Simulation summary

SevenNet-0 (machine-learned potential) predicts that a neutral Au vacancy defect (VAu) (next to 3 Au, 4 Ca, 3 In and 1 Pd) in Ca2PdAu3In2 (P3m1) (32-atom supercell, referenced to the pure elements) has a defect formation energy of 0.83 eV.
PET-MAD-S 1.6 (machine-learned potential) gives a neutral In vacancy (site 2 of 2) in Au2In2BiSb (P-4m2) (24-atom cell, from the pure elements) a defect formation energy of 0.86 eV.
r2SCAN gives a neutral Pt vacancy (14-fold site) in Pt3NiAl4 (P4/mmm) (32-atom cell, from the pure elements) a defect formation energy of 1.09 eV.
PET-OMat-S+D3(BJ) (machine-learned potential) predicts that a neutral Br vacancy (next to 1 Cd and 2 Sn) in Cd2SnBr6 (C2/m) (36-atom cell, from the pure elements) has a defect formation energy of 2.41 eV.
MEAM (force field) gives a neutral lattice vacancy (VIr) (site 2 of 2) in Ir (C2/m) (27-atom supercell, referenced to the pure elements) a defect formation energy of 3.44 eV.
r²SCAN+D3(BJ) predicts that a neutral Al vacancy (site 2 of 5) in Ga3Al5As7Sb (Cm) (32-atom cell, from the pure elements) (remark: doubtful: it includes the strain energy of another functional's geometry) has a defect formation energy of 3.78 eV.
PET-OMAD-S (machine-learned potential) predicts that a neutral Ge-on-Pt antisite (GePt) (5-fold site) in La2Pt3InGe4 (P-4m2) (30-atom supercell, referenced to the pure elements) has a defect formation energy of 1.83 eV.
PET-OMAD-S (machine-learned potential) predicts that a neutral In vacancy defect (VIn) (site 2 of 4) in In9SnBi2 (P4/mmm) (24-atom supercell, referenced to the pure elements) has a defect formation energy of 0.39 eV.
r2SCAN predicts that a neutral Hg vacancy defect (VHg) (site 1 of 3) in ordered Cd0.5Hg0.375Zn0.125S (Pm) (32-atom supercell, referenced to the pure elements) has a defect formation energy of 2.93 eV.
PBEsol predicts that a neutral Ag vacancy defect (VAg) in Y2CrAgC (P4/mmm) (30-atom supercell, referenced to the pure elements) has a defect formation energy of 1.63 eV.
HSE06 predicts that a neutral Sb-on-In antisite (SbIn) (site 2 of 3) in In5Al2Sb7 (P1) (42-atom supercell, referenced to the pure elements) (remark: doubtful: it includes the strain energy of another functional's geometry) has a defect formation energy of 1.66 eV.
r2SCAN gives a neutral As vacancy in NaBeAs (P63/mmc) (54-atom cell, from the pure elements) a defect formation energy of 5.05 eV.
MACE-MPA-0+D3(BJ) (machine-learned potential) predicts that a neutral H interstitial (H_i) in ordered Ga0.875Al0.125P (Pm) (32-atom supercell, referenced to the pure elements) has a defect formation energy of 1.15 eV.
PBEsol predicts that a neutral Te vacancy defect (VTe) in Pd2AuTe6 (P-31m) (27-atom supercell, referenced to the pure elements) has a defect formation energy of 1.35 eV.
r²SCAN+D3(BJ) gives a neutral S-on-Se antisite (SSe) (next to 3 Pt) in Sn3PtS6Se2 (P3m1) (36-atom supercell, referenced to the pure elements) a defect formation energy of -0.12 eV.
PBEsol gives a neutral Ge vacancy defect (VGe) in BaAlGe (P63/mmc) (48-atom supercell, referenced to the pure elements) a defect formation energy of 2.43 eV.
PBEsol predicts that a neutral Ru-on-Al antisite (site 1 of 6) in WRuCu2Al6 (Amm2) (30-atom cell, from the pure elements) has a defect formation energy of 0.38 eV.
HSE06 gives a neutral Ge vacancy defect (VGe) (site 1 of 3) in Sn7Ge3Si4 (P1) (42-atom supercell, referenced to the pure elements) (remark: doubtful: it includes the strain energy of another functional's geometry) a defect formation energy of 2.58 eV.
PBEsol predicts that a neutral Nb-on-Rh antisite (NbRh) in Nb2Mn3Rh (P63/mmc) (36-atom supercell, referenced to the pure elements) has a defect formation energy of 1.63 eV.
r2SCAN predicts that a neutral Fe-on-Si antisite (FeSi) in Zr6FeSi2 (P31m) (27-atom supercell, referenced to the pure elements) has a defect formation energy of 2.88 eV.
r2SCAN predicts that a neutral F vacancy (site 4 of 4) in GaF3 (Cmcm) (24-atom cell, Ga-rich) has a defect formation energy of 2.04 eV.
GAM gives a neutral Ga vacancy defect (VGa) in FeNi6Ga (P4/mmm) (32-atom supercell, referenced to the pure elements) (remark: doubtful: it includes the strain energy of another functional's geometry) a defect formation energy of 3.75 eV.
LDA gives a neutral Hg vacancy defect (VHg) in Tl2HgSiSe4 (I-42m) (32-atom supercell, referenced to the pure elements) (remark: doubtful: it includes the strain energy of another functional's geometry) a defect formation energy of 1.97 eV.
PBEsol gives a neutral Co vacancy defect (VCo) in Sc5Co2As (Fmmm) (32-atom supercell, referenced to the pure elements) a defect formation energy of 1.15 eV.